| crystal | space group | method | maximum long-time d-shell magnetic moment in the paramagnetic phase [Bohr magnetons] | largest instantaneous d-electron local moment [Bohr magnetons] |
|---|---|---|---|---|
| MnPdTe$_{4}$ | C2/m | PBEsol+DMFT | 2.941 | 3.207 |